Simulation summary

- Fe3Ni5 (R3m), Al_Ni (site 1 of 5), Al doping level: 20%: r2SCAN meta-GGA density of states within about 0.4 eV of the Fermi level 0.886 states/eV per atom, spin polarisation near the Fermi level -63.94 %, net spin moment of the cell 10.38 μB, largest spin moment on one atom 2.782 μB